Computed values

At the r²SCAN level, OsNa2F7 [No. 52] shows an atomic volume of 12.3 A^3/atom. At the r²SCAN level, GaCuTi6 [No. 123] shows a net magnetization of 0.00 μB/atom. According to r2SCAN+rVV10, CrAlScFeTe6 [No. 11] has a ΔEf of -0.60 eV atom⁻¹. At the r²SCAN level, Pt35Pd4Mg [No. 87] shows an atomic volume of 15.2 A^3/atom. At the r2SCAN+U level, Sr5Fe3F19 [Cc] shows a rigidity modulus of 25 GPa and an elastic modulus of 66 GPa. At the r2SCAN+U level, MnAlF7 [C2221] shows a rigidity modulus of 34 GPa and an elastic modulus of 80 GPa. At the r2SCAN+rVV10 level, CsCeBO3CN2 [No. 2] shows a net magnetization of 0.00 μB/atom. According to r2SCAN+rVV10, HfCrNSe2 [No. 2] (remark: the magnetic order is undecided) has a net magnetization of 0.60 μB/atom.